First-principles data

B3 zinc oxide by GGA-PBEsol -> density 5.733 g/cm³, mean distance to the nearest neighbour 1.971 Å, lattice constant a 4.551 Å, mean distance from the O site to its 4 nearest neighbours 1.971 Å; vs experimental value: a = 4.47 Å (zinc-blende); ZnO (zincite, P63mc): density = 5.61 g/cm³
cadmium metasilicate (C2/m) by PBE+D3(BJ) -> density 5.155 g/cm³, mean distance to the nearest neighbour 1.752 Å, lattice constant a 13.55 Å, lattice constant b 2.978 Å, lattice constant c 6.056 Å, β of the conventional cell 96.28 °; vs experimental value: CdSiO3 (orthorhombic): density = 4.93 g/cm³ (298 K)
CuIr (Pm-3m) by r²SCAN -> density 16.49 g/cm³, mean distance to the nearest neighbour 2.558 Å, lattice constant a 2.953 Å, shortest distance from Ir to another atom 2.558 Å
Ti2IrNi (Fm-3m) by GGA-PBEsol -> density 10.33 g/cm³, mean distance to the nearest neighbour 2.625 Å, lattice constant a 6.063 Å, mean distance from the Ti site to its 8 nearest neighbours 2.625 Å
NbO<sub>6</sub>Pb<sub>2</sub>Zr (R3m) by GGA-PBE -> density 8.056 g/cm³, mean distance to the nearest neighbour 2.152 Å, lattice constant a 5.845 Å, lattice constant c 14.52 Å, mean distance from the Nb site to its 6 nearest neighbours 2.035 Å
spinel tin nitride (Fd-3m) by r²SCAN -> density 7.396 g/cm³, mean distance to the nearest neighbour 2.123 Å, lattice constant a 9.046 Å, shortest distance from Sn to another atom 2.099 Å; vs experimental value: density = 7.42 g/cm³ (γ, spinel), a = 9.037 Å (γ, spinel)
indium fluoride (Pm-3m), -2.4% biaxial strain in the (001) plane by r²SCAN -> density 4.186 g/cm³, mean distance to the nearest neighbour 2.038 Å, shortest distance from In to its first shell of neighbours 2.023 Å, longest distance from In to its first shell of neighbours 2.083 Å, strain normal to the (001) plane 0.516 %; vs experimental value: unstrained InF3 (hexagonal, R-3c): density = 4.39 g/cm³ (298 K)
AlGa<sub>5</sub>N<sub>6</sub> (P3m1) by GGA-PBEsol -> density 5.672 g/cm³, mean distance to the nearest neighbour 1.931 Å, lattice constant a 3.170 Å, lattice constant c 15.46 Å, mean distance from the Ga site to its 4 nearest neighbours 1.944 Å
BiO<sub>6</sub>Sr<sub>2</sub>Ta (Pmm2) by rVV10 -> density 6.418 g/cm³, mean distance to the nearest neighbour 2.116 Å, lattice constant a 4.001 Å, lattice constant b 7.769 Å, lattice constant c 5.503 Å, mean distance from the Sr site to its 6 nearest neighbours 2.711 Å
rocksalt chromium nitride (Fm-3m) by GGA-PBE (remark: not the ground state) -> density 6.148 g/cm³, mean distance to the nearest neighbour 2.073 Å, lattice constant a 4.147 Å, mean distance from the Cr site to its 6 nearest neighbours 2.073 Å; vs experimental value: density = 6.14 g/cm³ (cubic, theoretical), a = 4.15 Å (fcc)
PbSrZr2O6 (P4/mmm) by GGA-PBEsol -> density 6.719 g/cm³, mean distance to the nearest neighbour 2.236 Å, lattice constant a 4.137 Å, lattice constant c 8.279 Å, mean distance from the Zr site to its 6 nearest neighbours 2.069 Å
Si3Ge5 (P-43m) by GGA-PBEsol -> density 4.296 g/cm³, mean distance to the nearest neighbour 2.408 Å, lattice constant a 5.571 Å, mean distance from the Ge site to its 4 nearest neighbours 2.418 Å
CHf<sub>3</sub>N<sub>2</sub> (P-3m1) by GGA-PBEsol -> density 13.69 g/cm³, mean distance to the nearest neighbour 2.258 Å, lattice constant a 3.208 Å, lattice constant c 15.66 Å, mean distance from the Hf site to its 6 nearest neighbours 2.266 Å
niobium dioxide (P-3m1) by PBE+D3(BJ) -> density 5.495 g/cm³, mean distance to the nearest neighbour 2.073 Å, lattice constant a 3.047 Å, lattice constant c 4.693 Å, mean distance from the O site to its 3 nearest neighbours 2.073 Å; vs experimental value: NbO2 (tetragonal, I41/a): density = 5.9 g/cm³ (theoretical density)
O<sub>8</sub>ScTa<sub>2</sub>Y (I-4) by GGA-PBE -> density 7.238 g/cm³, mean distance to the nearest neighbour 1.962 Å, lattice constant a 5.144 Å, lattice constant c 10.82 Å, mean distance from the Y site to its 8 nearest neighbours 2.343 Å
O<sub>6</sub>Pb<sub>2</sub>RuZr (P4/mmm) by r²SCAN -> density 8.669 g/cm³, mean distance to the nearest neighbour 2.169 Å, lattice constant a 4.073 Å, lattice constant c 8.113 Å, mean distance from the Pb site to its 12 nearest neighbours 2.877 Å